MoCp(CO)(NO) adsorbed on Mo(110); rev-vdW-DF2; Bader net charge Q_ads -2.04 e; work-function difference between the surface with and without the adsorbate, one adsorbate per 1.75 nm² -0.45 eV; highest harmonic wavenumber of the adsorbate 3156 cm^-1